Within r2SCAN+rVV10, wurtzite AlN with Mg on 4.17% of the cation sites and Hf on 4.17% of the cation sites (stress-free, one quasi-random Al44Mg2Hf2N48 cell) is found to have an ECN of Al of 4.0, an average bond length lav of Al of 1.893 Å, an ECN of Mg of 4.0, an average bond length lav of Mg of 2.041 Å, an ECN of Hf of 4.0 and an average bond length lav of Hf of 2.030 Å.